Computed values

Compound & Space group & Case & Functional & Remark & Result \\
\hline
MoPt intermetallic & Pmma & - & PBEsol & doubtful: the average over energy may be far from the value at the Fermi level itself, and can even change the other way & D(E) averaged from about 0.4 eV below to about 0.4 eV above E$_{F}$ 0.675 states/eV per atom \\
monoclinic trinickel tetraselenide & - & S at the Se position ($\mathrm{S_{Se}}$) (5-fold site), 12.5% S doping & PBEsol & - & D(E) averaged from about 0.4 eV below to about 0.4 eV above E$_{F}$ 0.602 states/eV per atom \\
La2C2IBr & - & sheet & r2SCAN & - & D(E) averaged from about 0.4 eV below to about 0.4 eV above E$_{F}$ 0.256 states/eV per atom \\
Mo$_{2}$CuAl$_{5}$ intermetallic & P4/mmm & neutral B interstitial defect ($\mathrm{B_{i}}$), simulation box of 32 atoms & LAK & - & D(E) averaged from about 0.4 eV below to about 0.4 eV above E$_{F}$ 0.147 states/eV per atom \\
MnZn3 & P4/mmm & neutral Zn vacancy (site 2 of 2), 32-atom cell & PBE & - & D(E) averaged from about 0.4 eV below to about 0.4 eV above E$_{F}$ 0.491 states/eV per atom; spin polarization near the Fermi level -3.89 %; net spin magnetisation per cell 0.375 Bohr magnetons; maximum atom-resolved spin moment 3.056 Bohr magnetons \\
BaNiS$_{2}$ (barium nickel sulfide) & P4/nmm & Al at the Ni position ($\mathrm{Al_{Ni}}$), 25% Al doping & r2SCAN & - & D(E) averaged from about 0.4 eV below to about 0.4 eV above E$_{F}$ 0.234 states/eV per atom; spin polarization near the Fermi level -42.08 %; net spin magnetisation per cell 3.729 Bohr magnetons; maximum atom-resolved spin moment 1.087 Bohr magnetons \\
CNTa$_{4}$ & P-3m1 & S at the C position ($\mathrm{S_{C}}$), site fraction 1/4 & vdW-DF-cx & - & D(E) averaged from about 0.4 eV below to about 0.4 eV above E$_{F}$ 0.406 states/eV per atom \\
AsNbSi & P4/nmm & Pb at the As position ($\mathrm{Pb_{As}}$), site fraction 1/8 & PBE & - & D(E) averaged from about 0.4 eV below to about 0.4 eV above E$_{F}$ 0.258 states/eV per atom \\
Mg16ScAl12 & I-43m & Sn substituting for Mg (16-fold site), 1 in 16 & PBEsol & - & D(E) averaged from about 0.4 eV below to about 0.4 eV above E$_{F}$ 0.406 states/eV per atom \\
Hg$_{3}$IS & Pm-3m & - & WC & doubtful & D(E) averaged from about 0.4 eV below to about 0.4 eV above E$_{F}$ 0.305 states/eV per atom \\
ZrTi$_{3}$N$_{4}$ (zirconium titanium nitride) & Cmmm & vanadium at the Zr position, site fraction 1/4 & PBE & - & D(E) averaged from about 0.4 eV below to about 0.4 eV above E$_{F}$ 0.429 states/eV per atom; spin polarization near the Fermi level -0.12 %; net spin magnetisation per cell 0.514 Bohr magnetons; maximum atom-resolved spin moment 0.657 Bohr magnetons \\
Be$_{4}$ReGa intermetallic & F-43m & neutral missing Ga atom ($\mathrm{V_{Ga}}$), simulation box of 24 atoms & PBEsol & - & D(E) averaged from about 0.4 eV below to about 0.4 eV above E$_{F}$ 0.402 states/eV per atom \\